Simulation summary

Crystal	System	Functional	Remark	Result
adsorbed iron cluster of 2 atoms on clean TaC(100)	best structure from the search, no reaction with the substrate	r2SCAN+rVV10	this method missed its lab check	binding energy per atom relative to isolated adatoms (positive = bound) 0.35 eV; dissociation energy for loss of one atom as an isolated adatom 0.71 eV; formation energy per atom relative to the bulk metal 1.34 eV; cluster binding energy per atom with respect to atoms in vacuum (> 0 if bound) 3.55 eV
a 3-atom Mo cluster on bare β-Si3N4(0001)	lowest form found, unreacted with the surface	rev-vdW-DF2	the same calculation in r2SCAN+rVV10 missed its lab check; the intact adatom is only metastable; the surface is metastable, as it has a lower form	binding energy per atom relative to isolated adatoms (positive = bound) 0.22 eV
In_4 on bare Si(100)-p(2×2) with tilted (buckled) dimers	best structure from the search, no reaction with the substrate	GGA-PBEsol	the same calculation in r2SCAN+rVV10 missed its lab check; the flat form isn't level	binding energy per atom relative to isolated adatoms (positive = bound) 0.15 eV; dissociation energy for loss of one atom as an isolated adatom -0.03 eV; cluster binding energy per atom with respect to atoms in vacuum (> 0 if bound) 3.03 eV; reaction energy for dissociation into adsorbed fragments of 2 and 2 atoms 0.55 eV
4-atom Sb cluster on hydroxylated monoclinic HfO2(-111), with 2.3 terminal OH and 2.3 bridging OH per nm²	best structure from the search, no reaction with the substrate	GGA-PBEsol	the same calculation in r2SCAN+rVV10 missed its lab check	binding energy per atom relative to isolated adatoms (positive = bound) 1.82 eV; dissociation energy for loss of one atom as an isolated adatom 2.82 eV; cluster binding energy per atom with respect to atoms in vacuum (> 0 if bound) 2.72 eV; reaction energy for dissociation into adsorbed fragments of 2 and 2 atoms 2.24 eV
a 2-atom In cluster on bare TiC(100)	lowest form found, unreacted with the surface	GGA-PBEsol	the same calculation in r2SCAN+rVV10 missed its lab check	binding energy per atom relative to isolated adatoms (positive = bound) 0.08 eV; dissociation energy for loss of one atom as an isolated adatom 0.17 eV; cluster binding energy per atom with respect to atoms in vacuum (> 0 if bound) 2.36 eV